Computed values

In₂RbCsO₂(010) slab (Cm, #8), 3.6 Å film | HSE03+SOC (remark: doubtful: the cells may differ in a second way, such as a distortion that only some of them made, so their differences needn't come from the stated change) | ionization potential: 3.36 eV
ZnCuNiTi (F4̄3m, #216), Zr replacing Ti, 1 in 8 | DFT (PBEsol) | density of states within about 0.4 eV of the Fermi level: 0.702 states/eV per atom
tetragonal PbTiO3 (P4mm), Mg substituting for Ti, 1 in 8 | r2SCAN meta-GGA | calculated widest gap near the Fermi level: 2.242 eV | calculated gap between filled and empty levels: 0.000 eV
Cu₂Y₂Mg (P4/mbm, #127) | HISS | density of states within about 0.4 eV of the Fermi level: 0.720 states/eV per atom
CoRh(110) slab (P4/mmm, #123), 9.2 Å film | PBEsol+SOC | net magnetic moment: 1.31 μB per atom
Al₁₀Cu₂Mo₃W (Cmmm, #65), neutral antisite Mo on the Al sublattice (next to 6 Al, 2 Cu, 2 Mo and 2 W), 32-atom cell | r2SCAN meta-GGA | density of states within about 0.4 eV of the Fermi level: 0.291 states/eV per atom
TiZr₂S₆ (C2/m, #12) | PET-MAD-S 1.6+D3(BJ) (machine-learned potential) (remark: without LO-TO splitting) | highest zone-center phonon frequency: 354 cm⁻¹
V₂BaP₂ (I4/mmm, #139), Cr replacing vanadium, 1 in 10 | r2SCAN meta-GGA | lattice constant a: 3.795 Å | lattice constant c: 13.62 Å | mean distance from the doped site to its 8 nearest neighbours: 2.509 Å | change in volume per atom: -0.699 %
In₄CuPt₂(112̄0) slab (R3̄m, #166), 4.3 Å film | r²SCAN+SOC | work function: 4.26 eV
RuSn4 (Ccce) | PET-OMAD-S (machine-learned potential) | formation energy: -0.13 eV per atom
Ca₈As₄BrClI₂ (P2/m, #10) | DFT (PBEsol) (remark: doubtful: it relaxed to a cell whose proportions differ from the given one's by over 8%) | formation energy: -1.58 eV per atom
Bi2S2Se (R-3m), sheet, 2 layers | HSE06+D3 | cleavage energy: 0.23 J/m²